NiAs-type SnCu [P63/mmc, hexagonal], +2.25% uniaxial deformation along [0001]
functional: PBEsol
DOS near EF (about ±0.2 eV): 0.323 states/eV per atom
⟨vF⟩: 11.21 10⁵ m/s
uniaxial stress (+ tensile, − compressive): 3.118 GPa